ωB97M-V//ωB97X-D3(BJ) gives the gas-phase ligand exchange Mo((CH3)3CN)2(N(CH3)2)2 + SiH2Cl2 → Mo((CH3)3CN)2(N(CH3)2)Cl + SiH2ClN(CH3)2 (remark: not checked against measurements) a H(products) − H(reactants) at 298 K of -56.6 kJ mol⁻¹, a Gibbs free energy change for the reaction at 100 °C and 1 bar of -58.1 kJ mol⁻¹, a Gibbs free energy change for the reaction at 200 °C and 1 bar of -58.7 kJ mol⁻¹, a Gibbs free energy change for the reaction at 300 °C and 1 bar of -59.2 kJ mol⁻¹ and a Gibbs free energy change for the reaction at 400 °C and 1 bar of -59.7 kJ mol⁻¹. LC-ωPBE-D3(BJ)/SMD//B3LYP-D4 predicts that the aqueous cleavage of the Si-N bond of Si(SiH3)2(NH2)-NHSiH3 (a cluster model of silicon-rich nitride) by F⁻ (associative pathway, 3 additional explicit waters, etchant concentration 1 mol/L) (remark: this method missed its lab check; the change with temperature is unreliable; rough, as its top isn't a saddle; ωB97M-V's Si-N barriers are far below those from measured etch rates) has a log10 of the reaction rate per bond in 1/s from the Eyring equation at 80 °C with 1 M etchant of -1.8.